Simulation summary

Calculations on the recoil ejection of SiH3 from the surface of H-passivated Si(110) (one H per top Si) with 9.6 per nm² of supplementary H (1.25 nm² cell, 0 K, one simulation of a 8.292 eV kick along the outward normal to the whole SiH₃ unit, which is anchored by 1 Si-Si bond and whose Si sits 2.44 Å below the top atom) with r²SCAN molecular dynamics yield a kinetic energy of the SiH3 along the normal (at 53.9 fs) of 5.86 eV, a kinetic energy of the SiH3 along the normal (at 62.84 fs) of 5.21 eV, a kinetic energy of the SiH3 along the normal (at 71.94 fs) of 4.46 eV, a kinetic energy of the SiH3 along the normal (at 82.04 fs) of 3.66 eV, a kinetic energy of the SiH3 along the normal (at 92.64 fs) of 3.02 eV and a kinetic energy of the SiH3 along the normal (at 104.45 fs) of 2.54 eV.